Calculated properties

AgCdSb (space group #216) by r²SCAN + Boltzmann transport with electron-phonon scattering (remark: this method missed its lab check; without dispersion, so weakly bound layers or chains may lie too far apart) -> phonon-limited electrical resistivity at 295 K 42.1 uOhm cm, electron mean free path at 295 K, ρλ/ρph 4.35 nm